In-substituted diamond (Fd-3m, In/(In+C) = 1.56%, In content 2.8×10²¹ cm⁻³), periodically repeated neutral impurity with -43m point symmetry, at the pure host's r2SCAN lattice constants | DFT-r2SCAN (remark: not checked against measurements) | mean radius R1 of the first coordination shell of In: 1.894 Å | displacement of the In atom from its ideal lattice site: 0.00 Å | spin magnetic moment per dopant atom: 0.98 Bohr magnetons | average nearest-neighbor distance of the replaced atom in the undoped crystal: 1.541 Å
O vacancy in amorphous Ga–Zn–O with a cation ratio Ga:Zn of 1:5, mean across samples | HSE06 + transition-state theory with r²SCAN prefactors (remark: a learned potential made the glass; not checked against measurements) | log10 of the defect diffusion coefficient in cm²/s for charge state +2 at 100 °C: -22.4
surface-chlorinated monoclinic HfO₂(1̄11) (Cl coverage: 9.2 atoms/nm²), reaction Hf(tfac)2* + Cl* + Htfac(g) → Hf(tfac)3* + HCl(g) (tfac = trifluoroacetylacetonate) at a top Hf atom (originally bonded to 4 O and 3 Cl), 1.31 nm² surface cell | rev-vdW-DF2//r²SCAN+rVV10 (remark: not checked against measurements; crowded by its periodic images; includes the strain of a crowded layer; may include a rearrangement of the surface) | energy of reaction for ligand uptake: 0.11 eV
zero-bias MIM junction of FE ZrO₂(111) (Pca2_1) with Ru(0001) on both sides, 6 cation planes thick, hcp Ru strained to fit the film, abrupt single-domain model, polarization counted from cubic fluorite, with 1 O added for each outermost cation at its top interface, polarized toward the top interface | LDA on r²SCAN+rVV10 geometries (remark: not checked against measurements; includes any change in the interface's reconstruction) | O insertion energy at the stoichiometric interface (μO from O₂ at 0 K, no correction applied): -2.93 eV per O added
amorphous InZnO_x (In/Zn = 1/5), O atom (of a hydroxyl; neighbours Zn at 1.98 Å (which has 4 O), Zn at 2.00 Å (4 O), Zn at 2.13 Å (4 O); H at 0.968 Å; 0.97 Å from the defect) at interstitial H (charge +1; as a hydroxyl; nearest metals Zn at 2.5 Å, Zn at 2.5 Å, Zn at 2.6 Å, Zn at 2.7 Å and Zn at 2.8 Å), 1 eV broadening applied, energy calibrant: measured ZnO peak | r²SCAN with a full core hole (remark: not checked against measurements; a learned potential made the glass; includes a lasting rearrangement of the glass) | absolute height of the 1st of 3 peaks in the oxygen K-edge absorption spectrum: 1.33 Mb | σ_abs at O K-edge peak 2 of 3: 1.00 Mb | O K-edge XAS peak height (absolute cross section, 3rd of 3 peaks): 0.54 Mb
monoclinic (P21/c) HfO2 with Al on 3.12% of the cation sites, Sc on 3.12% of the cation sites and compensating vacancies on 1.56% of the O sites, stress-free, one quasi-random Hf30AlScO63 cell | DFT-PBEsol (remark: not checked against measurements) | mean high-frequency relative permittivity: 4.89
amorphous InZnO_x (In/Zn = 1/2), O atom (bonded to 1 In and 4 Zn; 3.13 Å from the defect) at an O vacancy (charge 0; the missing O was bonded to 2 In and 2 Zn; nearest metals Zn at 1.7 Å, In at 2.1 Å, In at 2.1 Å, Zn at 2.7 Å and Zn at 3.3 Å) | LAK on r²SCAN geometries (remark: such values missed their lab check; a learned potential made the glass; it may ionize in a larger cell; the sign means little, as η is near 1) | C_Q(¹⁷O): -1.49 MHz
amorphous In2O3, 19 O atoms (those within 4 Å of the defect) at an O vacancy with one H 3.8 Å away (charge -1; as H on metal; the missing O was bonded to 3 In; the metals nearest to the vacant site are In at 1.8 Å, In at 1.9 Å, In at 2.2 Å, In at 3.5 Å and In at 3.5 Å) | DFT-r2SCAN (remark: not checked against measurements; a learned potential made the glass; it may ionize in a larger cell; metals trap two of the electrons, and in HSE06 such forms are almost never as stable as charge +1; without the cell's charged background, about 0.2 eV higher per unit of positive charge) | mean initial-state chemical shift in O 1s binding energy with respect to the same sites in the defect-free host: 0.00 eV
a-In–Ga–Zn–O with cation ratio In:Ga:Zn = 1:1:2, O atom (bonded to 1 Ga and 2 Zn; 3.82 Å from the defect) at an O vacancy (charge +2; the missing O was bonded to 4 Zn; nearest metals Zn at 2.2 Å, Zn at 2.5 Å, Zn at 2.6 Å, Ga at 3.3 Å and Ga at 3.6 Å) | HSE06 on r²SCAN geometries (remark: such values missed their lab check; a learned potential made the glass) | C_Q(¹⁷O): 3.68 MHz
short-circuited Fe(001)/KNbO₃(001)/Fe(001) capacitor with a tetragonal P4mm film, film of 17 cation planes, both ends KO, iron (bcc) electrodes strained to the film, abrupt, single domain, numbering from the interface with negative polarization bound charge | r²SCAN+rVV10 (remark: not checked against measurements) | avg. cation Bader charge, cation plane no. 1: 0.78 e | avg. cation Bader charge, cation plane no. 2: 2.85 e | avg. cation Bader charge, cation plane no. 3: 0.83 e | avg. cation Bader charge, cation plane no. 4: 2.87 e | avg. cation Bader charge, cation plane no. 5: 0.83 e | avg. cation Bader charge, cation plane no. 6: 2.87 e
tellurium-for-selenium substitution paired with a neighbouring selenium vacancy within the same selenium sublayer of free-standing 1L 2H-WSe₂ | rev-vdW-DF2 (remark: a lower bound, as the guest's own compounds aren't counted; not checked against measurements) | E_f(q = 0), W-rich, μ_Te = μ(solid Te): 1.99 eV | E_f(q = 0), Se-rich, μ_Te = μ(solid Te): 3.47 eV
intermediate in the aqueous cleavage of the Ge-O bond of GeH2(GeH3)-OH (a cluster model of germanium) by acid hydrolysis with H3O⁺, 3 further explicit waters, etchant at 1 mol/L, associative path; at this point: adduct | B3LYP-D4/C-PCM | distance between the central Ge and the leaving O: 2.016 Å
cristobalite-like germanium diselenide (space group #122), Ru_Ge | DD-RSH-CAM (remark: a lower state may be missing) | emission bandwidth at 300 K for hole capture by a center of charge -1: 0.37 eV
non-crystalline InGaZnO₄, Ga atom (bonded to 4 O; to 5 O without the defect; 2.60 Å from the defect) at an O vacancy with one H 2.3 Å away (charge -1; as H on metal; the missing O was bonded to 1 In and 2 Ga; the metals nearest to the vacant site are Ga at 1.5 Å, Zn at 1.6 Å, Zn at 2.3 Å, Ga at 2.5 Å and Ga at 3.0 Å) | LAK on r²SCAN geometries (remark: such values missed their lab check; a learned potential made the glass; metals trap two of the electrons, and in HSE06 such forms are almost never as stable as charge +1) | ⁷¹Ga QCC (C_Q): 29.2 MHz
gaseous SnMe2F2, name: difluorodimethyltin | G0W0@ωB97X-D3(BJ)//ωB97X-D3(BJ) (remark: not checked against measurements) | binding energy of occupied level 2, counted from the highest, with levels of like energy grouped: 12.8 eV | binding energy of occupied level 3, counted from the highest, with levels of like energy grouped: 13.8 eV | binding energy of occupied level 4, counted from the highest, with levels of like energy grouped: 14.3 eV | binding energy of occupied level 5, counted from the highest, with levels of like energy grouped: 14.5 eV | binding energy of occupied level 6, counted from the highest, with levels of like energy grouped: 15.2 eV | binding energy of occupied level 7, counted from the highest, with levels of like energy grouped: 15.5 eV
pristine Ta(110), ordered monolayer of the phosphonic acid C4H11O3P (R-PO(OH)2 → RPO3* + H2, R = butyl), surface density 3.72 molecules per nm², 2 in each cell | rev-vdW-DF2 (remark: this kind of calculation missed its lab check) | coating thickness t (highest atom of the surface before coating to highest atom of the monolayer, H ignored): 6.2 Å
an antiparallel bilayer of H-WTe2 on PtS2 sliding from AbC AcA to AbC BaB stacking, sites lettered from the bottom, anions in capitals, strained to a common lattice | DFT (LDA) (remark: not checked against measurements; the LDA lacks long-range dispersion) | interlayer binding energy (in AbC AcA stacking): 16.56 meV/Å²
intact Ge–Si bond near the interface between SiO₂ and Ge(001), 0.2 Å from interface 2 in a-SiO₂, coordinated by 2 Ge, 1 O and 1 Si | TASK (remark: one site in one model; one charge is only metastable; includes a wider rearrangement of the stack; the defect moves or rebonds away from this site; not converged with the cell's size; the same calculation in HSE06 missed its lab check) | ε(+2/+1) − E_VBM, Ge: -0.42 eV
amorphous SiO2 with 4.1 OH per nm², band of the scissor of CH2 bonded to C and N (2 modes per cell) at the reacting site after the step O-H* + SiMe3(NC4H8) → O-SiMe2(NC4H8)* + CH4, 1.5 nm² cell | r²SCAN+rVV10 (remark: such values missed their lab check in r2SCAN+rVV10; one small patch, and a learned potential made the glass; the product may have lower forms) | position of the band's lowest-lying mode in the harmonic approximation: 1498 cm^-1 | upper end of the band's harmonic frequency range: 1510 cm^-1
Ti(OiPr)4 adsorbed on hydroxylated rutile SnO2(110), with 4.7 terminal OH and 4.7 bridging OH per nm², associative (non-dissociative) adsorption at 0.58 nm⁻² | r²SCAN+rVV10 (remark: at best metastable, as a reacted form is lower in r2SCAN+rVV10) | total Bader charge summed over the adsorbate atoms, net of nuclear charge: 0.06 e | vacuum level shift upon adsorption: -0.56 eV
amorphous Ga-Zn oxide (Ga:Zn = 2:1), O atom (bonded to 3 Ga and 1 Zn; 3.63 Å from the defect) at interstitial H (charge +1; as a hydroxyl; nearest metals Ga at 2.4 Å, Zn at 2.5 Å, Ga at 2.5 Å, Ga at 2.6 Å and Zn at 3.3 Å) | DFT-r2SCAN (remark: such values missed their lab check; a learned potential made the glass) | C_Q(¹⁷O): -2.72 MHz | quadrupolar asymmetry parameter ηQ: 0.80
corundum (aluminum oxide), Hᵢ-Si_Al, spin-polarized, total moment 1 μB at charge state -1 and 0 μB at charge state -2, not the lowest-energy structure but a metastable one at charge state -2 | DD-r²SCAN (remark: such values missed their lab check) | vertical defect-to-conduction-band transition energy, initial charge -2: 3.55 eV | Eem for hole capture at q = -2 (vertical, if radiative): 6.60 eV
a-In–Ga–Zn–O with cation ratio In:Ga:Zn = 1:4:1, Ga atom (bonded to 4 O; 4.00 Å from the defect) at an O vacancy holding one H (charge +1; as H on metal; the missing O was bonded to 1 In, 1 Ga and 2 Zn; nearest metals Zn at 1.9 Å, Zn at 1.9 Å, In at 2.2 Å, Ga at 2.5 Å and Ga at 3.6 Å) | HSE06 on r²SCAN geometries (remark: such values missed their lab check; a learned potential made the glass) | ⁷¹Ga QCC (C_Q): 8.1 MHz
reaction Al(C2H5)3* → Al(C2H5)2* + C2H5* on Al-terminated γ-TiAl(110) precovered with 17.5 Al per nm², surface cell area 1.37 nm² | harmonic transition-state theory on r²SCAN+rVV10//rev-vdW-DF2 (remark: the same calculation in rev-vdW-DF2 missed its lab check on clean surfaces' barriers; no saddle was found on the path; the slab's lower magnetic state isn't used; may be too fast, as any rise to the separated fragments isn't counted) | log10 kf(200 °C) in s⁻¹: 12.0 | log10 kf(300 °C) in s⁻¹: 12.2 | log10 kf(400 °C) in s⁻¹: 12.4 | log10 γ at 300 °C, γ = reaction probability per gas-surface collision: 0.0
zinc blende Si₀.₅Ge₀.₅, Ni_Si, an ordered alloy, charge -1, spin 1/2, about Cs symmetry, nucleus: Ge with 1 Ni at 2.35 Å and 3 Si at 2.39 to 2.44 Å, 2.35 Å from the atom with the most spin, mean of 2 alike | PBEsol on HSE06 geometries (remark: not the lowest state that a search found; not HSE06's ground state) | Voronoi spin population of the atom: 0.089 electrons
NH on Ru(101̄5) in the presence of 8.9 nm⁻² of preadsorbed NH, surface cell area 1.35 nm² | rev-vdW-DF2 (remark: the layer rearranges into a higher form than its reference, and a lower one may exist) | q_Bader(ads): -0.70 e | ΔWF on adsorption: -0.09 eV | highest harmonic vibrational frequency of the adsorbate: 3331 cm^-1
hexagonal lanthana (space group #164), Oᵢ-Hf_La, charge +2, spin 1/2, about C1 symmetry, nucleus: La with 7 O at 2.35 to 2.75 Å, 2.75 Å from the atom with the most spin | DD-PBE0 on HSE06 geometries (remark: the isotropic part lacks core polarization) | ¹³⁹La Fermi contact hyperfine coupling: -23.8 MHz | ¹³⁹La dipolar hyperfine term A_dip (A∥ = A_iso + 2A_dip): -1.43 MHz
HNMe2 adsorbed on amorphous Si3N4 with 4.3 F and 4.3 NH per nm², associative (non-dissociative) adsorption at 0.86 nm⁻² | ωB97M-V//r²SCAN+rVV10 (remark: not checked against measurements; one small patch, and a learned potential made the glass; the surface is metastable, as it has a lower form) | adsorption energy (negative if bound): -1.07 eV
Pt₂Al₃ (space group #164), freestanding NW (wire axis ∥ [101̄0], D = 0.65 nm), modeled as a periodic Al₉Pt₆ cell of 15 atoms | PBEsol on rescaled r²SCAN geometries (remark: this method missed its lab check on elements' work functions; partly reconstructed from the ideal cut) | workfunction ϕ: 4.37 eV
C₂H₅* on Rh(111) with C5H5 preadsorbed at 1.9 nm⁻², surface cell area 1.57 nm² | r²SCAN+rVV10//rev-vdW-DF2 (remark: the same calculation in rev-vdW-DF2 missed its lab check on clean surfaces; the slab's lower magnetic state isn't used; the clean surface's cell may differ in width) | ΔΔE_ads vs. clean surface (positive = weaker binding): 0.06 eV
TiN(111), with a full layer of NH in the places of the next N, surface N atom (bonded to H, and to C of the adsorbate; accepting 2 H bonds from N; 2.0 Å above the adsorbate-free surface's top heavy atom) beside reacted CO2 (turned into CHNO2 (with NH from the slab, on Ti)), coverage 1.08 per nm² | PBEsol ΔSCF on r²SCAN+rVV10 geometries (remark: its lab check passed, but had no case like this; an idealized termination; other products may be lower; the hole is probably overscreened in this small cell) | EB(N 1s) (EF = 0, calibrated to one experimental line): 397.68 eV | N 1s core-level shift with respect to the substrate line: 0.24 eV
gaseous Se(NH2)2, name: diamidoselenium | binary-encounter-Bethe (BEB) theory on G0W0 levels//ωB97X-D3(BJ) (remark: this method missed its lab check) | maximum total electron-impact ionization cross section: 10.1 Å²